Task: estimate the r2SCAN+rVV10 result for TlHg5Br11 (space group C2/m).
Answer: EFG tensor eigenvalue Vzz for Tl -10.9 ×10²¹ V/m² and asymmetry parameter of the electric field gradient at Tl 0.40

Q: What does r2SCAN+U give for LiVSi2O6 clinopyroxene (space group C2/c)?
A: The EFG tensor eigenvalue Vzz for Li is -0.079 ×10²¹ V/m², the asymmetry parameter of the electric field gradient at Li is 0.31, the absolute value of eQV_zz/h at the lithium nucleus is 0.076 MHz, the highest zero-field quadrupole resonance frequency of the Li nuclei is 0.039 MHz, the EFG tensor eigenvalue Vzz for V is -8.18 ×10²¹ V/m² and the asymmetry parameter of the electric field gradient at V is 0.05.

Task: estimate the r²SCAN result for TiV5C3 (space group C2/m).
Answer: EFG tensor eigenvalue Vzz for Ti 7.80 ×10²¹ V/m², asymmetry parameter of the electric field gradient at Ti 0.89, absolute value of eQV_zz/h at the titanium nucleus 46.6 MHz and highest zero-field quadrupole resonance frequency of the Ti nuclei 9.14 MHz

Q: What does r2SCAN+rVV10 give for Y4GaTeSe2 (space group P2/m)?
A: The EFG tensor eigenvalue Vzz for Ga is 3.71 ×10²¹ V/m², the asymmetry parameter of the electric field gradient at Ga is 0.17, the absolute value of eQV_zz/h at the gallium nucleus is 15.3 MHz, the highest zero-field quadrupole resonance frequency of the Ga nuclei is 7.70 MHz, the EFG tensor eigenvalue Vzz for Te is 4.56 ×10²¹ V/m² and the asymmetry parameter of the electric field gradient at Te is 0.59.